First-principles data

formula & symmetry & case & functional & remark & result & expt. \\
\hline
AgTa$_{2}$F$_{12}$ & P$\bar{1}$ & - & DFT (LDA) & - & electronic density of states near the Fermi level (within about 0.4 eV) 0.219 states/eV per atom & - \\
Ga$_{2}$CuRh$_{4}$Cr & P4/mmm & - & DFT-HSE06 & - & electronic density of states near the Fermi level (within about 0.4 eV) 0.272 states/eV per atom; largest on-site spin moment 3.043 μ_B & - \\
Ga$_{12}$Mn & Im$\bar{3}$ & - & DFT-PBEsol & - & electronic density of states near the Fermi level (within about 0.4 eV) 0.354 states/eV per atom; spin polarization around the Fermi energy 0.91 %; modulus of rigidity (Hill average) 48.26 GPa; E$_{VRH}$ 119.5 GPa; elastic modulus C$_{11}$ 138.6 GPa; elastic modulus C$_{12}$ 44.98 GPa & - \\
BaAgGe3 & Fmm2 & - & DFT-PBEsol & - & electronic density of states near the Fermi level (within about 0.4 eV) 0.279 states/eV per atom; Γ-point frequency of the computational cell's topmost phonon branch 204.6 cm-1 & - \\
Ca$_{2}$AlCoO$_{5}$ & P1, No. 1 & - & DFT-PBEsol & not the ground state & electronic density of states near the Fermi level (within about 0.4 eV) 0.370 states/eV per atom; spin polarization around the Fermi energy -65.69 %; largest on-site spin moment 2.631 μ_B; excess enthalpy over a mechanical mixture of Ima2 Ca$_{2}$Al$_{2}$O$_{5}$ and Ima2 Ca$_{2}$Co$_{2}$O$_{5}$ 37.85 meV atom⁻¹ & - \\
BaPtCd & Cmcm & - & DFT-PBEsol & - & electronic density of states near the Fermi level (within about 0.4 eV) 0.456 states/eV per atom; Γ-point frequency of the computational cell's topmost phonon branch 149.4 cm-1 & - \\
TaB$_{2}$F$_{8}$ & C2/m & - & rev-vdW-DF2 & - & electronic density of states near the Fermi level (within about 0.4 eV) 0.593 states/eV per atom & - \\
Pt$_{3}$Se$_{8}$ & R$\bar{3}$ & - & M11-L & - & electronic density of states near the Fermi level (within about 0.4 eV) 0.482 states/eV per atom & - \\
In$_{2}$AgCa$_{3}$ & P4/mmm & - & DFT-HSE06 & - & electronic density of states near the Fermi level (within about 0.4 eV) 0.445 states/eV per atom & - \\
ordered Sc$_{2}$Hf$_{0.5}$Ti$_{0.5}$Ir$_{3}$ & C2/m & biaxially strained by +1% in the (100) plane & r²SCAN+SOC & - & electronic density of states near the Fermi level (within about 0.4 eV) 0.428 states/eV per atom & - \\
antiperovskite AlLa$_{3}$N & - & - & DFT-HSE06 & - & electronic density of states near the Fermi level (within about 0.4 eV) 0.373 states/eV per atom & - \\
TaGaB & P21/m & - & SCAN & - & electronic density of states near the Fermi level (within about 0.4 eV) 0.335 states/eV per atom & - \\
Pt$_{4}$V$_{3}$Hf & I4mm & - & DFT-r2SCAN & - & electronic density of states near the Fermi level (within about 0.4 eV) 0.786 states/eV per atom; Γ-point frequency of the computational cell's topmost phonon branch 263.6 cm-1 & - \\
MnRhBi & F-43m & - & DFT-r2SCAN & - & electronic density of states near the Fermi level (within about 0.4 eV) 0.637 states/eV per atom; spin polarization around the Fermi energy 0.52 %; Γ-point frequency of the computational cell's topmost phonon branch 178.6 cm-1; largest on-site spin moment 4.152 μ_B & - \\
ZrTa3Si3GeTe4 & Cm & - & SOGGA11 & - & electronic density of states near the Fermi level (within about 0.4 eV) 0.400 states/eV per atom & - \\
TaVNi6 & Cmmm & - & SCAN & - & electronic density of states near the Fermi level (within about 0.4 eV) 0.618 states/eV per atom & - \\
B2 GaRu & - & - & DFT-r2SCAN & - & electronic density of states near the Fermi level (within about 0.4 eV) 0.802 states/eV per atom; modulus of rigidity (Hill average) 104.5 GPa; E$_{VRH}$ 272.0 GPa; elastic modulus C$_{11}$ 334.1 GPa; elastic modulus C$_{12}$ 174.7 GPa; elastic modulus C$_{44}$ 125.4 GPa & - \\
ZrAsSe & C2/m & - & DFT-r2SCAN & - & electronic density of states near the Fermi level (within about 0.4 eV) 0.187 states/eV per atom & - \\
AuPt$_{2}$Y$_{2}$Ca & I4mm & - & DFT-r2SCAN & - & electronic density of states near the Fermi level (within about 0.4 eV) 0.530 states/eV per atom & - \\
Zn6S5Se & C2/m & - & DFT-r2SCAN & - & electronic density of states near the Fermi level (within about 0.4 eV) 0.195 states/eV per atom & - \\
ordered ScZn$_{0.25}$Cd$_{0.75}$Sn & Imm2 & - & DFT-PBEsol & - & electronic density of states near the Fermi level (within about 0.4 eV) 0.468 states/eV per atom; Γ-point frequency of the computational cell's topmost phonon branch 213.8 cm-1 & - \\
Co$_{2}$RuLa & C2/m & - & DFT-HSE06 & - & electronic density of states near the Fermi level (within about 0.4 eV) 0.456 states/eV per atom; spin polarization around the Fermi energy -14.72 %; largest on-site spin moment 1.992 μ_B & - \\
Pd$_{8}$NbTi$_{3}$ & C2/m & - & DFT-r2SCAN & doubtful: this method may have relaxed the cell to another structure than the given one & electronic density of states near the Fermi level (within about 0.4 eV) 0.507 states/eV per atom & - \\
AuCrSe$_{4}$ & P2/m & - & DFT (LDA) & - & electronic density of states near the Fermi level (within about 0.4 eV) 0.282 states/eV per atom; largest on-site spin moment 2.743 μ_B & - \\
AlLu & Pm$\bar{3}$m & - & DFT-HSE06 & - & electronic density of states near the Fermi level (within about 0.4 eV) 0.362 states/eV per atom; Γ-point frequency of the computational cell's topmost phonon branch 265.7 cm-1 & - \\
PtSe & P4$_{2}$/mmc & - & optB88-vdW & - & electronic density of states near the Fermi level (within about 0.4 eV) 0.390 states/eV per atom; Γ-point frequency of the computational cell's topmost phonon branch 267.0 cm-1 & - \\
ZrScSi$_{2}$As$_{2}$ & P4mm & - & DFT-r2SCAN & - & electronic density of states near the Fermi level (within about 0.4 eV) 0.489 states/eV per atom; Γ-point frequency of the computational cell's topmost phonon branch 308.3 cm-1 & - \\
Sn$_{2}$GeSi$_{9}$ & P3m1 & +1.2% uniaxial strain parallel to [0001] & LAK & - & electronic density of states near the Fermi level (within about 0.4 eV) 0.089 states/eV per atom; E$_{strain}$ 1.889 meV atom⁻¹; uniaxial stress σ (positive in tension) 2.184 GPa & - \\
RuCr & Pm$\bar{3}$m & - & WC & - & electronic density of states near the Fermi level (within about 0.4 eV) 1.463 states/eV per atom; spin polarization around the Fermi energy 57.30 %; largest on-site spin moment 1.643 μ_B & - \\
manganese copper nitride (Mn$_{3}$CuN) & P$\bar{4}$m2 & - & DFT-HSE06 & - & electronic density of states near the Fermi level (within about 0.4 eV) 0.314 states/eV per atom; largest on-site spin moment 3.837 μ_B & Mn3CuN (tetragonal, P4/mmm): ordered moment 2.85 μB (for Mn, Mn I and II sites, approximate) \\
AgPdZr$_{4}$ & P4/mmm & - & WC & - & electronic density of states near the Fermi level (within about 0.4 eV) 0.663 states/eV per atom & - \\
RuPdCaSi$_{2}$ & F222 & - & DFT-HSE06 & - & electronic density of states near the Fermi level (within about 0.4 eV) 0.268 states/eV per atom; Γ-point frequency of the computational cell's topmost phonon branch 411.1 cm-1 & - \\